Calculated properties

Within r2SCAN+SOC, a (1 0 0) slab of Sc$_2$NbSi$_2$ in P4/mbm (13.7 Å film) (remark: doubtful: it includes the strain energy of another functional's geometry) is found to have a surface formation energy of 2.2 J m-2.

Within PBEsol, ordered Cd$_{0.8}$Zn$_{0.2}$S in R3m is found to have a bulk modulus B of 63 GPa.

Within HSE06, $\mathrm{Ge_{Al}}$ (5-fold site) in La$_2$Zn$_5$Al$_3$ in C222 (1 in 9) is found to have a density of states N(E) averaged over approximately E$_F$ ± 0.4 eV of 0.334 states/eV per atom.

Within LDA, a (100)-oriented film of nickel disulfide (about 9 Å thick, with Te for the outermost S) is found to have a density of states N(E) averaged over approximately E$_F$ ± 0.2 eV of 0.662 states/eV per atom.